Relaxed structures from a DFT study of the aqueous cleavage of the Ge-Si bond of Ge(SiH3)(OH)2-SiH3 (a cluster model of SiGe) by water; 2 further explicit waters

They can include metastable forms and fragments. Learned potentials proposed many of the starting structures.

The reactants' complex (1 Ge, 14 H, 5 O and 2 Si atoms, singlet), relaxed in B3LYP-D4 in a continuum of water:
22
pbc="F F F"
O -1.656 0.044 -0.89
Ge -0.782 1.048 0.387
O -0.67 0 1.86
Si 1.381 1.401 -0.603
Si -2.217 2.864 1.034
O -0.364 -2.012 -2.108
O 1.583 -1.54 1.821
O 1.669 -2.909 -0.533
H -2.579 -0.145 -0.655
H 0.138 -0.574 1.845
H 2.321 1.846 0.455
H 1.863 0.14 -1.213
H 1.268 2.454 -1.643
H -3.506 2.311 1.52
H -1.562 3.64 2.116
H -2.456 3.742 -0.138
H -1.015 -2.708 -2.282
H -0.871 -1.289 -1.657
H 1.657 -2.017 0.954
H 2.375 -0.984 1.874
H 2.484 -2.73 -1.027
H 0.938 -2.583 -1.118

The products' complex (1 Ge, 14 H, 5 O and 2 Si atoms, singlet), relaxed in B3LYP-D4 in a continuum of water:
22
pbc="F F F"
O -1.471 0.923 -0.105
Ge -1.174 -0.863 -0.224
O -2.433 -1.333 0.979
Si -1.365 -1.792 -2.422
Si 2.551 0.845 -1.262
O 0.441 -1.247 0.44
O 0.975 0.038 2.796
O -1 1.895 2.426
H -0.955 1.425 -0.757
H -2.477 -2.295 1.103
H -0.305 -1.189 -3.262
H -2.71 -1.458 -2.944
H -1.187 -3.259 -2.315
H 2.801 -0.551 -1.693
H 2.774 0.979 0.197
H 3.487 1.748 -1.98
H 0.639 -0.788 1.298
H 1.16 1.234 -1.598
H 1.843 0.466 2.73
H 0.319 0.777 2.732
H -0.71 2.818 2.366
H -1.203 1.626 1.498

An intermediate (1 Ge, 14 H, 5 O and 2 Si atoms, singlet), relaxed in B3LYP-D4 in a continuum of water:
22
pbc="F F F"
O 1.993 -1.546 -1.227
Ge 0.975 -0.131 -0.777
O 1.898 0.802 0.481
Si 0.342 1.095 -2.729
Si -3.171 0.263 -1.017
O -0.4 -0.758 0.204
O 1.909 0.004 3.051
O -0.282 -1.161 2.639
H 2.243 -2.089 -0.461
H 2.718 1.191 0.134
H 1.586 1.474 -3.441
H -0.499 0.21 -3.565
H -0.399 2.293 -2.281
H -3.602 -0.23 -2.392
H -3.41 1.75 -1.242
H -4.461 -0.047 -0.268
H -0.359 -1.011 1.575
H -1.33 -0.43 -0.166
H 1.833 0.776 3.634
H 1.999 0.366 2.129
H -0.204 -2.116 2.81
H 0.621 -0.706 2.911

An intermediate (1 Ge, 14 H, 5 O and 2 Si atoms, singlet), relaxed in B3LYP-D4 in a continuum of water:
22
pbc="F F F"
O -0.341 1.638 0.689
Ge -0.159 0.894 -0.916
O 0.386 2.283 -1.886
Si -1.821 -0.63 -1.728
Si -2.026 -0.759 2.362
O 1.45 -0.115 -0.737
O 3.621 1.258 -0.6
O 1.149 -1.505 1.369
H -0.71 0.944 1.309
H 0.356 2.113 -2.842
H -1.602 -1.904 -1.01
H -1.602 -0.773 -3.186
H -3.137 -0.031 -1.427
H -3.323 -0.647 1.573
H -2.122 -2.239 2.705
H -2.527 -0.2 3.685
H 1.4 -0.73 0.097
H 2.309 0.445 -0.683
H 3.466 2.108 -0.157
H 3.942 1.494 -1.486
H 1.042 -2.455 1.204
H 0.249 -1.189 1.666
